Computed values

At the r2SCAN meta-GGA level, Zr$_3$NiGa$_3$ intermetallic (C2/m, No. 12) shows an unscreened Drude plasma frequency ħω_p of 2.58 eV, a lowest unscreened intraband plasma energy over electric-field directions of 2.00 eV, an energy of the lowest plasmon mode of 15.92 eV, a solar energy absorption of an opaque layer of 47 %, a visible light transmittance of a 10 nm film of 31 % and a hyperbolic window width of 0.00 eV.
At the r2SCAN meta-GGA level, Y2AuZn16 (R3m) shows an unscreened Drude plasma frequency ħω_p of 3.93 eV, a lowest unscreened intraband plasma energy over electric-field directions of 3.86 eV, an energy of the lowest plasmon mode of 12.75 eV, a solar energy absorption of an opaque layer of 35 %, a visible light transmittance of a 10 nm film of 17 % and a hyperbolic window width of 0.00 eV.
At the r2SCAN meta-GGA level, FeNi (C2/m) shows an unscreened Drude plasma frequency ħω_p of 6.53 eV, a lowest unscreened intraband plasma energy over electric-field directions of 6.08 eV, an energy of the lowest plasmon mode of 13.80 eV, a negative of the ratio of the real to the imaginary part of the permittivity at 633 nm of 0.19, a solar energy absorption of an opaque layer of 35 % and a visible light transmittance of a 10 nm film of 19 %.
According to r2SCAN meta-GGA, AgZn2 (Fd-3m) has an unscreened Drude plasma frequency ħω_p of 6.32 eV, an energy of the lowest plasmon mode of 9.96 eV, a negative of the ratio of the real to the imaginary part of the permittivity at 633 nm of 0.25, a solar energy absorption of an opaque layer of 31 %, a visible light transmittance of a 10 nm film of 14 % and an avg. Im ε$_{inter}$ for λ from 800 to 2500 nm of 36.
According to r2SCAN+rVV10, Y$_5$SbS$_5$ (C2/m, No. 12) has an unscreened Drude plasma frequency ħω_p of 3.71 eV, a lowest unscreened intraband plasma energy over electric-field directions of 3.16 eV, an energy of the lowest plasmon mode of 1.61 eV, a width of the transparent region above the plasmon frequency of 0.55 eV, a solar energy absorption of an opaque layer of 62 % and a visible light transmittance of a 10 nm film of 83 %.
At the r2SCAN meta-GGA level, Ca$_3$Ir$_4$Al$_7$ intermetallic (C2/m, No. 12) shows an unscreened Drude plasma frequency ħω_p of 3.78 eV, a lowest unscreened intraband plasma energy over electric-field directions of 2.88 eV, an energy of the lowest plasmon mode of 15.97 eV, a negative of the ratio of the real to the imaginary part of the permittivity at 633 nm of 0.37, a solar energy absorption of an opaque layer of 37 % and a visible light transmittance of a 10 nm film of 27 %.
At the r2SCAN meta-GGA level, Sr2PtAu3Al4 (P-4m2) shows an unscreened Drude plasma frequency ħω_p of 4.89 eV, a lowest unscreened intraband plasma energy over electric-field directions of 3.45 eV, an energy of the lowest plasmon mode of 12.19 eV, a negative of the ratio of the real to the imaginary part of the permittivity at 633 nm of 0.73, a solar energy absorption of an opaque layer of 30 % and a visible light transmittance of a 10 nm film of 29 %.
At the r2SCAN meta-GGA level, ScRhAgIn intermetallic (F$\bar{4}$3m, No. 216) shows an unscreened Drude plasma frequency ħω_p of 5.40 eV, an energy of the lowest plasmon mode of 6.28 eV, a negative of the ratio of the real to the imaginary part of the permittivity at 633 nm of 0.01, a solar energy absorption of an opaque layer of 43 %, a visible light transmittance of a 10 nm film of 36 % and an avg. Im ε$_{inter}$ for λ from 800 to 2500 nm of 24.
At the r2SCAN meta-GGA level, Cu$_2$PtAl intermetallic (F$\bar{4}$3m, No. 216) shows an unscreened Drude plasma frequency ħω_p of 8.37 eV, an energy of the lowest plasmon mode of 16.22 eV, a negative of the ratio of the real to the imaginary part of the permittivity at 633 nm of 1.7, a solar energy absorption of an opaque layer of 22 %, a visible light transmittance of a 10 nm film of 45 % and an avg. Im ε$_{inter}$ for λ from 800 to 2500 nm of 17.
According to r2SCAN meta-GGA, ZrTi$_3$C$_2$S$_2$ (P3m1, No. 156) has an unscreened Drude plasma frequency ħω_p of 2.70 eV, a lowest unscreened intraband plasma energy over electric-field directions of 2.16 eV, an energy of the lowest plasmon mode of 9.35 eV, a solar energy absorption of an opaque layer of 48 %, a visible light transmittance of a 10 nm film of 37 % and a hyperbolic window width of 0.00 eV.
At the r2SCAN meta-GGA level, Ti$_5$Mn$_4$ intermetallic (P$\bar{3}$m1, No. 164) shows an unscreened Drude plasma frequency ħω_p of 3.07 eV, a lowest unscreened intraband plasma energy over electric-field directions of 2.64 eV, an energy of the lowest plasmon mode of 9.14 eV, a solar energy absorption of an opaque layer of 45 %, a visible light transmittance of a 10 nm film of 27 % and a hyperbolic window width of 0.00 eV.
At the r2SCAN meta-GGA level, ZrAgZn intermetallic (P6$_3$/mmc, No. 194) shows an unscreened Drude plasma frequency ħω_p of 4.66 eV, a lowest unscreened intraband plasma energy over electric-field directions of 2.64 eV, an energy of the lowest plasmon mode of 13.90 eV, a negative of the ratio of the real to the imaginary part of the permittivity at 633 nm of 0.40, a solar energy absorption of an opaque layer of 37 % and a visible light transmittance of a 10 nm film of 18 %.